Calculated properties

Crystal & Symmetry & Functional & Calculated minimum direct band gap [eV] & Density [g cm⁻³] & ΔE vs. competing phases [meV/atom] \\
\hline
HgSiO$_3$ & I$\bar{4}$, No. 82 & r2SCAN0 & 6.19 & 4.71 & 68 \\